Compound, Space group, Case, Method, Remark, Result
Hf3Zr2In3, #71, in the unit cell of Hf3Ti2In3, DFT (PBEsol), -, incompressibility 142 GPa
NiCu3O6, #65, -, CHGNet 0.3.0 (machine-learned potential), -, G_Hill 32.59 GPa; polycrystalline Young's modulus (Hill) 90.82 GPa; isotropic Poisson ratio (VRH) 0.394; v_L (polycrystal) 5.688 km/s; S-wave velocity of the polycrystalline material 2.384 km/s; Debye temperature from elastic constants 372.6 K
La2GeBr2, #164, -, MS0, doubtful: it includes the strain energy of another functional's geometry, formation energy per atom -1.7 eV atom⁻¹
Y4C3, I-43d, -, evGW@r2SCAN, -, computed lowest direct bandgap 0.953 eV
TlSb2, P6/mmm, -, MACE-MPA-0 (machine-learned potential), -, G_Hill 8.57 GPa; polycrystalline Young's modulus (Hill) 24.14 GPa; stiffness matrix element C11 59.57 GPa; stiffness matrix element C12 53.42 GPa; stiffness matrix element C13 24.57 GPa; stiffness matrix element C33 72.40 GPa
Zr4WC4, #87, -, DFT (r2SCAN), -, computed band gap E_g 0.0 eV
SrCuSeF, #129, -0.75% (001) biaxial strain, DFT (PBEsol), doubtful, direction-averaged hole mass m_h (harmonic mean) 0.600 m₀
ordered MgS0.25Se0.75, #25, -, WC+SOC, -, computed lowest direct bandgap 2.427 eV